1. ordered BeSn0.5Ge0.5P2 in I-4, no. 82: PET-OMat-S+D3(BJ) (machine-learned potential) lowest optical-branch frequency at the BZ center (negative for an imaginary mode) 114.1 cm⁻¹
2. monoclinic SiAs, under 6 GPa: rVV10 lowest optical-branch frequency at the BZ center (negative for an imaginary mode) 66.87 cm⁻¹
3. InAl3Ga3P4Sb3 in Cm, no. 8, biaxial ε_∥ = +3%, (001) plane: SevenNet-0+D3(BJ) (machine-learned potential) lowest optical-branch frequency at the BZ center (negative for an imaginary mode) 37.63 cm⁻¹
4. V4RhAu3 in I4/mmm, no. 139: r²SCAN (remark: doubtful: the cells may be in different spin or electronic states, so their differences needn't come from the stated change) lowest optical-branch frequency at the BZ center (negative for an imaginary mode) 54.94 cm⁻¹
5. ordered Cs0.2Rb0.2Li0.6I in Cm, no. 8: PBEsol lowest optical-branch frequency at the BZ center (negative for an imaginary mode) 29.53 cm⁻¹
6. In4NP3 in R3m, no. 160, biaxial ε_∥ = +1%, (0001) plane: r²SCAN lowest optical-branch frequency at the BZ center (negative for an imaginary mode) 43.02 cm⁻¹
7. ordered GaP0.8As0.2 in R3m, no. 160: SevenNet-0 (machine-learned potential) lowest optical-branch frequency at the BZ center (negative for an imaginary mode) 45.20 cm⁻¹
8. Y10CuAu in I4/mmm, no. 139: r²SCAN lowest optical-branch frequency at the BZ center (negative for an imaginary mode) 42.57 cm⁻¹
9. In2GaTeSe2 in P3m1, no. 156, [11-20] axis strained uniaxially by -0.8%: rVV10 lowest optical-branch frequency at the BZ center (negative for an imaginary mode) 14.04 cm⁻¹
10. Ba2LaRuO6 in R-3, no. 148, biaxial ε_∥ = +1.5%, (0001) plane: r²SCAN (remark: not the ground state) lowest optical-branch frequency at the BZ center (negative for an imaginary mode) 71.67 cm⁻¹
11. keutschite (AgCu2AsS4): r²SCAN lowest optical-branch frequency at the BZ center (negative for an imaginary mode) 36.71 cm⁻¹, isotropic average of the lattice thermal conductivity tensor at 300 K 1.427 W m⁻¹ K⁻¹, phonon thermal conductivity perpendicular to the c-axis at 300 K 1.547 W m⁻¹ K⁻¹, isotopically pure lattice thermal conductivity κ_pure at 300 K, averaged over x, y and z 1.430 W m⁻¹ K⁻¹
12. Sr3NF3 in Pm-3m, no. 221: PBEsol lowest optical-branch frequency at the BZ center (negative for an imaginary mode) 82.17 cm⁻¹, refractive index difference n_e − n_o 0.000